| Crystal | Case | Method | Remark | F 1s XPS binding energy referred to the vacuum level of the surface before adsorption and calibrated to a single measured peak [eV] |
|---|---|---|---|---|
| amorphous Al2O3 with 7.2 OH per nm² | F atom (in CHF2; bonded to C; one of 2 alike) of reacted CF2 (turned into CH2F2O (with H2O from the slab, with no bond to the surface)), coverage 0.90 per nm² | HSE06 ΔSCF on r2SCAN+rVV10 geometries | its lab check passed, but had no case like this; one small patch, and a learned potential made the glass; the surface is metastable, as it has a lower form; other products may be lower | 693.47 |